UNi4In (F-43m): theory against experiment

Lattice constant a. Calculations give 6.922 Å with DFT-PBEsol. In the lab it is 6.89 Å (UNi5 type).